{"compound": "Sc2Zr3C4", "space_group": "C2/m, No. 12", "system": "(001) facet, Sc termination above C", "method": "DFT (r2SCAN)", "work function [eV]": 2.9}